{"compound": "VNbAg₂K₄S₈", "space_group": "#22", "method": "DFT (r2SCAN)", "average distance d_avg from Nb to the 4 nearest atoms [Å]": 2.292}